{"formula": "Si-terminated C49-TiSi2(021) with one Ti atom 4.5 Å below the surface replaced by Ir", "case": "a < c < b setting", "xc": "RPBE on rescaled rev-vdW-DF2 geometries", "remark": "the same calculation in rev-vdW-DF2 missed its lab check on pure metals; the real surface would probably be partly covered by its own adatoms", "substitutional formation energy E_form (Ir supplied by solid iridium, Ti removed to solid titanium) [eV]": 2.03}